{"compound": "orthorhombic VZnFrF₆", "space_group": "Imma, No. 74", "method": "r2SCAN+U shifted to the HSE06 gap", "refractive index n along [100] at λ = 589 nm": 1.55, "refractive index along the b axis at 589 nm": 1.53, "refractive index along the c axis at 589 nm": 1.55}
{"compound": "monoclinic NpFeAg₂O₆", "space_group": "C2/m, No. 12", "method": "r2SCAN+U shifted to the HSE06 gap", "real part of the refractive index at 589 nm with the electric field 11° off the a axis": 3.05, "index of refraction at 6° to the b-axis for a wavelength of 589 nm": 3.15, "refractive index n for 589 nm light polarised at 25° to the c axis": 3.25}
{"compound": "2H-CoBaO₃", "space_group": "P6₃/mmc, No. 194", "method": "r2SCAN+U shifted to the HSE06 gap", "ordinary index n_o at 589 nm (E ⊥ c)": 2.35, "refractive index along the c axis at 589 nm": 2.71}
{"compound": "monoclinic SnSrSe₂", "space_group": "P2₁/m, No. 11", "method": "r2SCAN+rVV10 shifted to the HSE06 gap", "refractive index n for 589 nm light polarised at 6° to the c axis": 3.29, "refractive index along the b axis at 589 nm": 3.97, "n(589 nm) nearly ⊥ bc": 3.94}